Simulation summary

formula; space group; system; method; remark; result
Zn2SnO4; P4122; Bi on Zn's site, on the 4c site with 4 O neighbours at a mean 1.99 Å; DD-RSH-CAM + a hydrogenic model with r²SCAN's band mass; "spin-orbit coupling matters here, and is left out; the host's gap may be too wide"; "transition level above valence band (+1/0) 4.75 eV; transition level below conduction band (+1/0) 0.03 eV"
bixbyite diindium trioxide; -; Cu_i defect; DD-RSH-CAM + a hydrogenic model with r²SCAN's band mass; "a lower state may be missing; less sure for a partly filled d or f shell; the host's gap may be too wide; this method missed its lab check"; "transition level above valence band (+1/0) 3.65 eV; transition level below conduction band (+1/0) 0.03 eV"
Ta_W point defect in suspended monolayer 2H-WSe2; -; -; r²SCAN+rVV10+SOC; "depends on the cell's size; a carrier spreads over the cell; such values missed their lab check"; "transition level above valence band (0/-1) 0.41 eV; transition level below conduction band (0/-1) 1.01 eV; transition level relative to the vacuum level (0/-1) -4.68 eV"
zinc-blende indium monoarsenide; -; Au_In defect; r²SCAN+rVV10 with HSE06 band edges; "spin-orbit coupling matters here, and is left out; a charge may not be stable; less sure for a partly filled d or f shell; this method missed its lab check"; "transition level above valence band (0/-1) 0.35 eV; transition level below conduction band (0/-1) 0.07 eV"
α-aluminum(III) oxide; -; V_Al defect, net magnetization 1 μB (q = -2), 0 μB (q = -3); HSE06; -; "transition level above valence band (-2/-3) 1.88 eV; transition level below conduction band (-2/-3) 6.23 eV"
MgO; Fm-3m; Pt on Mg's site; r²SCAN with HSE06 band edges; "spin-orbit coupling matters here, and is left out; less sure for a partly filled d or f shell; the host's gap may be too narrow"; "transition level above valence band (+2/+1) 2.73 eV; transition level below conduction band (+2/+1) 3.81 eV; transition level above valence band (+1/0) 3.34 eV; transition level below conduction band (+1/0) 3.20 eV; transition level above valence band (0/-1) 4.99 eV; transition level below conduction band (0/-1) 1.55 eV"
monoclinic ZrO2; P21/c; Au on Zr's site, in its lowest form at each charge; r2SCAN; "one charge would lose its carrier to a band; not checked against measurements"; "transition level above valence band (+2/+1) -0.23 eV; pressure coefficient of the transition level's height above the valence band (+2/+1) 10 meV/GPa; pressure coefficient of the transition level's depth below the conduction band (+2/+1) -9 meV/GPa"
diamond cubic elemental silicon; -; (F_i–V_Si) defect complex, ground-state configuration in each charge state; DD-r²SCAN; the spin is unsure; "transition level above valence band (0/-1) 0.88 eV; pressure coefficient of the transition level's height above the valence band (0/-1) 21 meV/GPa; pressure coefficient of the transition level's depth below the conduction band (0/-1) -38 meV/GPa"
hexagonal gallium mononitride; -; Cr_i defect; r²SCAN with HSE06 band edges; "a lower state may be missing; less sure for a partly filled d or f shell; the host's gap may be too narrow"; "transition level above valence band (+2/+1) 2.38 eV; transition level below conduction band (+2/+1) 0.83 eV; transition level above valence band (+1/0) 2.88 eV; transition level below conduction band (+1/0) 0.33 eV"
in-plane N_Se + V_Se pair in a suspended 2H-MoSe2 monolayer; -; -; r²SCAN+rVV10+SOC; such values missed their lab check; "transition level above valence band (-1/-2) 2.11 eV; transition level below conduction band (-1/-2) -0.64 eV; transition level relative to the vacuum level (-1/-2) -3.38 eV"
cubic zinc monoselenide; -; Fe_Zn defect; r²SCAN with HSE06 band edges; "less sure for a partly filled d or f shell; a charge may not be stable; the host's gap may be too narrow; this method missed its lab check"; "transition level above valence band (0/-1) 2.38 eV; transition level below conduction band (0/-1) 0.04 eV"
GeAsSe; Pnna; interstitial P; r²SCAN+rVV10 with HSE06 band edges; a lower state may be missing; "transition level above valence band (0/-1) 1.03 eV; transition level below conduction band (0/-1) 1.24 eV"
vacancy of W in free-standing monolayer WS2 (2H) under 2% biaxial compression; -; -; rev-vdW-DF2; such values missed their lab check; "transition level above valence band (+1/0) -0.19 eV; transition level below conduction band (+1/0) 2.07 eV; transition level relative to the vacuum level (+1/0) -6.04 eV; transition level above valence band (0/-1) 1.14 eV; transition level below conduction band (0/-1) 0.73 eV; transition level relative to the vacuum level (0/-1) -4.70 eV"
zinc-blende Si0.5Ge0.5; -; C_i defect, atomically ordered alloy, net magnetization 0 μB/cell (q = 0), 1 μB/cell (q = -1); HISS; this method missed its lab check; "transition level above valence band (0/-1) 1.06 eV; transition level below conduction band (0/-1) 0.29 eV"
Pb2ZrTiO6; R3m; interstitial C; r²SCAN with HSE06 band edges; "a lower state may be missing; the host's gap is unsure"; "transition level above valence band (+4/-2) 2.53 eV; transition level below conduction band (+4/-2) 1.35 eV"
hexagonal cadmium(II) selenide; -; P_Se defect; DD-RSH-CAM; "spin-orbit coupling matters here, and is left out; a charge may not be stable; an unsure finite-size correction; a lower state may be missing; this method missed its lab check"; "transition level above valence band (+5/+3) 0.07 eV; transition level below conduction band (+5/+3) 2.03 eV"
intralayer H interstitial in free-standing monolayer 1T-PtSe2; -; -; r²SCAN+rVV10; "the same atoms are lower as another defect; such values missed their lab check"; "transition level above valence band (+1/0) -0.15 eV; transition level below conduction band (+1/0) 1.72 eV; transition level relative to the vacuum level (+1/0) -6.10 eV"
Ni_Pd point defect in a free-standing Cairo-pentagonal PdSe2 monolayer; -; -; r²SCAN+rVV10; such values missed their lab check; "transition level above valence band (0/-1) 1.93 eV; transition level below conduction band (0/-1) -0.32 eV; transition level relative to the vacuum level (0/-1) -3.69 eV"
cubic Y2O3; Ia-3; B on O's site; r²SCAN with HSE06 band edges; "an unsure finite-size correction; a charge may not be stable; the host's gap may be too narrow; the carriers probably lie mostly on the host's atoms"; "transition level above valence band (+4/+3) 2.61 eV; transition level below conduction band (+4/+3) 3.04 eV"
rhombohedral germanium(II) telluride; -; Zr_Ge defect; G₀W₀@r²SCAN + r²SCAN+rVV10 relaxation energies; "not converged with the cell's size; spin-orbit coupling matters here, and is left out; less sure for a partly filled d or f shell; a charge may not be stable; not checked against measurements"; transition level above valence band (+2/+1) 0.53 eV
wurtzite AlN; P63mc; Ru on Al's site, in its lowest form at each charge; DD-r²SCAN; "the spin is unsure; not checked against measurements"; "transition level above valence band (0/-1) 3.96 eV; pressure coefficient of the transition level's height above the valence band (0/-1) 14 meV/GPa; pressure coefficient of the transition level's depth below the conduction band (0/-1) 30 meV/GPa"
sinoite (disilicon dinitride oxide); -; H_i defect; r²SCAN with HSE06 band edges; "a lower state may be missing; the host's gap may be too narrow"; "transition level above valence band (+1/-1) 3.81 eV; transition level below conduction band (+1/-1) 2.81 eV"
InGaZnO4 (indium gallium zinc oxide); No. 10; Mn_Ga defect, ordered-cation model, ground-state structure for each q; r2SCAN; "one charge would lose its carrier to a band; not checked against measurements"; "transition level above valence band (0/-1) 2.33 eV; pressure coefficient of the transition level's height above the valence band (0/-1) 24 meV/GPa; pressure coefficient of the transition level's depth below the conduction band (0/-1) -4 meV/GPa"
nitrogen-on-oxygen substitutional defect in amorphous indium-gallium-zinc oxide (In:Ga:Zn molar ratio of 10:1:1); -; O site with Ga–O = 1.86 Å and In–O = 2.18, 2.24, 2.28 Å before defect formation; r2SCAN; "a learned potential made the glass; not checked against measurements, and a related check on crystals missed; one site in one model"; transition level above valence band (+1/-1) 0.42 eV
cubic diamond (carbon); -; Ag_C defect, ground-state configuration in each charge state; r2SCAN; the spin is unsure; "transition level above valence band (+1/0) 1.06 eV; pressure coefficient of the transition level's height above the valence band (+1/0) 3 meV/GPa; pressure coefficient of the transition level's depth below the conduction band (+1/0) 2 meV/GPa"
CuAu-ordered Ga0.5Al0.5As; No. 115; Ir_Al defect, ordered phase of the alloy; HSE06; "spin-orbit coupling matters here, and is left out; less sure for a partly filled d or f shell; a lower state may be missing"; "transition level above valence band (+1/0) 0.66 eV; transition level below conduction band (+1/0) 1.19 eV; transition level above valence band (0/-1) 1.01 eV; transition level below conduction band (0/-1) 0.84 eV"
quartz (silicon(IV) oxide); No. 154; (O_i–As_Si) defect complex, ground-state configuration in each charge state; DD-r²SCAN; not checked against measurements; "transition level above valence band (+1/0) 3.63 eV; pressure coefficient of the transition level's height above the valence band (+1/0) 24 meV/GPa; pressure coefficient of the transition level's depth below the conduction band (+1/0) 105 meV/GPa"
an extra Al atom in porous organosilicate glass (SiCOH) with two methyl groups to three Si; -; mean over cells' lowest sites; PBEsol on r²SCAN geometries; "not checked against measurements; the glass is a bond-switching model"; "transition level above valence band (+2/+1) 0.12 eV; transition level above valence band (+1/0) 4.18 eV"
α-quartz GeO2; P3121; P on O's site; HSE06; "the host's gap may be too narrow; not checked against measurements"; "transition level above valence band (+3/+1) 2.54 eV; transition level below conduction band (+3/+1) 3.31 eV; transition level above valence band (+1/0) 3.33 eV; transition level below conduction band (+1/0) 2.52 eV; transition level above valence band (0/-1) 4.36 eV; transition level below conduction band (0/-1) 1.49 eV"
β-trisilicon tetranitride; -; H_i defect, total spin moment of 1 μB in the 0 charge state and 0 μB in the -1 charge state, with a metastable structure in the -1 charge state; r2SCAN; "one charge is never the lowest (negative U); this method missed its lab check"; "transition level above valence band (0/-1) 2.24 eV; transition level below conduction band (0/-1) 2.75 eV"
Cu_Mo point defect in suspended monolayer 2H-MoS2; -; -; dielectric-dependent range-separated hybrid r²SCAN; such values missed their lab check; "transition level above valence band (+1/0) 0.60 eV; transition level below conduction band (+1/0) 2.16 eV; transition level relative to the vacuum level (+1/0) -6.06 eV; transition level above valence band (0/-1) 1.64 eV; transition level below conduction band (0/-1) 1.11 eV; transition level relative to the vacuum level (0/-1) -5.02 eV"
Sn_S in free-standing puckered monolayer SnS; -; -; r²SCAN+rVV10; such values missed their lab check; "transition level above valence band (+1/0) 0.41 eV; transition level below conduction band (+1/0) 1.46 eV; transition level relative to the vacuum level (+1/0) -4.54 eV; transition level above valence band (0/-1) 1.19 eV; transition level below conduction band (0/-1) 0.68 eV; transition level relative to the vacuum level (0/-1) -3.76 eV"